Calculated properties

crystal  symmetry  method  remark  E_form [eV atom⁻¹]
trigonal Na3InCl6  -  LDA  doubtful: it includes the strain energy of another functional's geometry  -1.70
Ag6Al  R-3  LDA  doubtful: it includes the strain energy of another functional's geometry  -0.05
TiNbMnRu  P4mm  PBEsol  -  -0.41
TiSi4C5  Cm  LDA  doubtful: it includes the strain energy of another functional's geometry  -0.15
ordered Mg0.75Zn0.25Se  P-43m  SOGGA  -  -0.99
CoCr2Te4  C2/m  MACE-MPA-0 (machine-learned potential)  -  -0.16
Sn2Si3C2Ge3  I-4m2  HSE06  doubtful: it includes the strain energy of another functional's geometry  0.43
La2Y2BiSb  Imma  optB88-vdW  doubtful: it includes the strain energy of another functional's geometry  -0.80
AuCuSn2  P-3m1  r2SCAN+SOC  doubtful: it includes the strain energy of another functional's geometry  -0.07
ScCoNiGe2  I-4m2  r2SCAN  doubtful: it includes the strain energy of another functional's geometry  -0.56
Ca4Cd3Ag  Im-3m  r2SCAN+SOC  doubtful: it includes the strain energy of another functional's geometry  -0.34
TaPt  P4/nmm  LDA  doubtful: it includes the strain energy of another functional's geometry  -0.61
Al12CoNi2  C2/m  PET-OMat-S (machine-learned potential)  -  -0.21
Sr2AsCl  R-3m  r2SCAN+D3(BJ)+SOC  doubtful: it includes the strain energy of another functional's geometry  -2.01
Hg2MnTcF12  C2/m  rev-vdW-DF2  doubtful: the cell isn't fully relaxed  -1.91
CaMgSbI  R-3m  r2SCAN+D3(BJ)-ATM+SOC  -  -1.33